Computed values

[r²SCAN] IrSi (Pnma), Ti atom occupying an Ir lattice site (Ti_Ir) (remark: not checked against measurements): defect formation energy of dissolved Ti, chemical potentials fixed by bulk Ti and bulk Ir = -0.02 eV
[r²SCAN] NbSi2 (P6222), Be atom occupying a Nb lattice site (Be_Nb), rich limits set by the pure elements or spontaneous vacancies, ignoring other compounds (remark: not checked against measurements): defect formation energy of dissolved Be, Nb-rich chemical potentials, bulk Be reference = 3.97 eV, defect formation energy of dissolved Be, Si-rich chemical potentials, bulk Be reference = 2.37 eV
[PBEsol on rescaled r2SCAN geometries] N2TaTi (I41/amd), H bound to the Ta vacancy, H next to 1 N, one Ti atom moved from its own site to a site of Ta, including the vacancy's formation, H taken from H2 gas, removed Ta referred to the pure element (remark: not checked against measurements; the real crystal is probably full of vacancies, unlike this ideal one): solution energy without ZPE correction = 1.29 eV, solution energy including r2SCAN zero-point energy = 1.46 eV
[r²SCAN] RhAl (Pm-3m), I trapped at a vacancy of Rh, I next to 8 Al and 6 Rh, including the vacancy's formation, I taken from HI with release of H2, removed Rh referred to the pure element (remark: not checked against measurements): solution energy without ZPE correction = 8.18 eV, dissolution energy including zero-point vibrational energy = 8.19 eV
[optB86b-vdW on r2SCAN geometries] Mo2N (I41/amd), Zr atom occupying a Mo lattice site (Zr_Mo) (remark: not checked against measurements; the host's order may not be its lowest; the perfect host can distort, which makes this less sure; may not be converged with the cell's size): defect formation energy of dissolved Zr, chemical potentials fixed by bulk Zr and bulk Mo = -1.97 eV
[PBEsol on rescaled r2SCAN geometries] NTa (P-6m2), Cl bound to the N vacancy, Cl next to 6 Ta and 8 N, including the vacancy's formation, Cl taken from Cl2 gas, removed N referred to the pure element (remark: not checked against measurements): solution energy without ZPE correction = 5.38 eV, solution energy including r2SCAN zero-point energy = 5.45 eV
[PBEsol on r2SCAN geometries] TiSi2 (Fddd), Sc on Ti's site, rich limits set by the pure elements or spontaneous vacancies, ignoring other compounds (remark: not checked against measurements): defect formation energy of dissolved Sc, Ti-rich chemical potentials, bulk Sc reference = 0.83 eV, defect formation energy of dissolved Sc, Si-rich chemical potentials, bulk Sc reference = -1.18 eV
[DD-PBE0 on r2SCAN geometries] an extra Ru atom in amorphous CaMgSi2O6, charge 0, mean over cells' lowest sites (remark: not checked against measurements; a learned potential made the glass): E_sol vs. isolated Ru atom = -1.36 eV
[RPBE on rescaled r2SCAN geometries] TiAlN2 (I41/amd), S trapped at a vacancy of N, S next to 3 Al and 3 Ti and 2 N, including the vacancy's formation, S taken from H2S with release of H2, removed N referred to the pure element (remark: not checked against measurements): solution energy without ZPE correction = 3.55 eV, solution energy including r2SCAN zero-point energy = 3.50 eV
[optB86b-vdW on r2SCAN geometries] CMo (P-6m2), La atom occupying a Mo lattice site (La_Mo), rich limits set by the pure elements or spontaneous vacancies, ignoring other compounds (remark: not checked against measurements): defect formation energy of dissolved La, Mo-rich chemical potentials, bulk La reference = 5.86 eV, defect formation energy of dissolved La, C-rich chemical potentials, bulk La reference = 5.41 eV
[RPBE on r2SCAN geometries] AlCTa2 (P63/mmc), Ca atom occupying a Ta lattice site (Ca_Ta) (remark: not checked against measurements): defect formation energy of dissolved Ca, chemical potentials fixed by bulk Ca and bulk Ta = 2.01 eV
[r2SCAN+rVV10 on r2SCAN geometries] an extra Mo atom in amorphous sp²-bonded BN, charge +1, Fermi level at mid-gap, mean over cells' lowest sites (remark: not checked against measurements; the glass is a bond-switching model; the glass settled further in some cells): formation energy in the Mo-rich limit (bulk Mo reference) = 2.54 eV, E_sol vs. isolated Mo atom = -3.44 eV
[HSE06 on r2SCAN geometries] interstitial Li in amorphous TeO2, charge +1, Fermi level at mid-gap, mean over cells' lowest sites (remark: not checked against measurements; a learned potential made the glass): E_sol vs. isolated Li atom = -4.46 eV
[PBEsol on rescaled r2SCAN geometries] N3Nb4 (I4/mmm), B interstitial defect (B_i), most stable site, B next to 6 Nb, B taken from α-rhombohedral B (remark: not checked against measurements): solution energy without ZPE correction = -0.97 eV
[DD-PBE0 on r2SCAN geometries] interstitial Co in amorphous Si4O5N2, charge -1, Fermi level at mid-gap, mean over cells' lowest sites (remark: not checked against measurements; a learned potential made the glass): E_sol vs. isolated Co atom = -0.33 eV
[r²SCAN] MoN (Pnma), Re atom occupying a Mo lattice site (Re_Mo), rich limits set by the pure elements or spontaneous vacancies, ignoring other compounds (remark: not checked against measurements; the perfect host can distort, which makes this less sure): defect formation energy of dissolved Re, Mo-rich chemical potentials, bulk Re reference = 1.30 eV, defect formation energy of dissolved Re, N-rich chemical potentials, bulk Re reference = 0.28 eV
[DD-PBE0 on r2SCAN geometries] extra Rh atom in methyl-doped organosilicate glass (SiCOH) at one CH3 to three Si, charge -1, Fermi level at mid-gap, mean over cells' lowest sites (remark: not checked against measurements; the glass is a bond-switching model): E_sol vs. isolated Rh atom = 1.56 eV
[optB86b-vdW on r2SCAN geometries] HfC (Fm-3m), Sn on C's site (remark: not checked against measurements): Sn impurity formation energy, referenced to bulk Sn and diamond = 6.67 eV
[r²SCAN] AlOs (Pm-3m), Sb atom occupying an Al lattice site (Sb_Al), rich limits set by the pure elements or spontaneous vacancies, ignoring other compounds (remark: not checked against measurements): defect formation energy of dissolved Sb, Os-rich chemical potentials, bulk Sb reference = 0.99 eV, defect formation energy of dissolved Sb, Al-rich chemical potentials, bulk Sb reference = 1.88 eV
[optB86b-vdW on r2SCAN geometries] N6Ta5 (P63/mcm), Pd interstitial defect (Pd_i) (remark: not checked against measurements): Pd defect formation energy (reference: elemental bulk Pd) = 3.96 eV
[PBEsol on r2SCAN geometries] B2Hf (P6/mmm), Ir interstitial defect (Ir_i) (remark: not checked against measurements; may not be converged with the cell's size; it pushes an atom of B off its site): Ir defect formation energy (reference: elemental bulk Ir) = 8.79 eV
[r²SCAN] Si2Zr (Cmcm), Pd atom occupying a Zr lattice site (Pd_Zr) (remark: not checked against measurements): defect formation energy of dissolved Pd, chemical potentials fixed by bulk Pd and bulk Zr = 2.60 eV
[r²SCAN] Pd2Si (P-62m), W atom occupying a Si lattice site (W_Si), the lowest of the inequivalent sites, rich limits set by the pure elements or spontaneous vacancies, ignoring other compounds (remark: not checked against measurements): defect formation energy of dissolved W, Pd-rich chemical potentials, bulk W reference = 1.59 eV, defect formation energy of dissolved W, Si-rich chemical potentials, bulk W reference = 3.67 eV
[RPBE on r2SCAN geometries] Al2Au (Fm-3m), vanadium atom occupying an Au lattice site (remark: not checked against measurements): defect formation energy of dissolved V, chemical potentials fixed by bulk V and bulk Au = 3.12 eV
[PBEsol on rescaled r2SCAN geometries] O2Ru (P42/mnm), C bound to the O vacancy, C next to 3 Ru, including the vacancy's formation, C taken from diamond, removed O referred to the pure element (remark: not checked against measurements; run without spin, though r2SCAN would give the crystal moments): solution energy without ZPE correction = 3.87 eV
[PBEsol on r2SCAN geometries] NiSi (Pnma), vanadium atom occupying a Si lattice site, rich limits set by the pure elements or spontaneous vacancies, ignoring other compounds (remark: not checked against measurements): defect formation energy of dissolved V, Ni-rich chemical potentials, bulk V reference = 0.78 eV, defect formation energy of dissolved V, Si-rich chemical potentials, bulk V reference = 1.96 eV
[r²SCAN] CTa2 (P-3m1), Sb interstitial defect (Sb_i) (remark: not checked against measurements; it pushes an atom of C off its site): Sb defect formation energy (reference: elemental bulk Sb) = 8.80 eV
[r2SCAN+rVV10] organosilicate glass (SiCOH) with one methyl group to each Si (modelled as Si22C22O33H66), one NO molecule, at one cell's lowest site, centred 1.07 Å from the nearest atom of the undisturbed glass, closest contact O to H 2.72 Å (remark: not checked against measurements; the glass is a bond-switching model; the search can miss sites where the gas takes an electron or reacts): ΔE_sol (free gas → dissolved state, negative if exothermic) = -0.28 eV, ZPE term in the dissolution energy = 0.03 eV
[RPBE on rescaled r2SCAN geometries] Au (Fm-3m), C interstitial defect (C_i), most stable site, C next to 4 Au, C taken from diamond (remark: the same calculation in r2SCAN missed its lab check on heats of solution): solution energy without ZPE correction = 4.09 eV
[rev-vdW-DF2 on r2SCAN+rVV10 geometries] non-crystalline Y2Si2O7, one H2O molecule, at one cell's lowest site, centred 2.49 Å from the nearest atom of the undisturbed glass, closest contact H to O 1.58 Å (remark: not checked against measurements; a learned potential made the glass; for the intact gas, which may also react with the glass): ΔE_sol (free gas → dissolved state, negative if exothermic) = -1.52 eV
[PBEsol on rescaled r2SCAN geometries] Si2W (I4/mmm), He interstitial defect (He_i), most stable site, He next to 4 Si, He taken from He gas (remark: not checked against measurements): solution energy without ZPE correction = 5.38 eV, solution energy including r2SCAN zero-point energy = 5.53 eV
[RPBE on r2SCAN geometries] AlSc (Pm-3m), Bi atom occupying a Sc lattice site (Bi_Sc), rich limits set by the pure elements or spontaneous vacancies, ignoring other compounds (remark: not checked against measurements; may not be converged with the cell's size): defect formation energy of dissolved Bi, Sc-rich chemical potentials, bulk Bi reference = 2.19 eV, defect formation energy of dissolved Bi, Al-rich chemical potentials, bulk Bi reference = 1.33 eV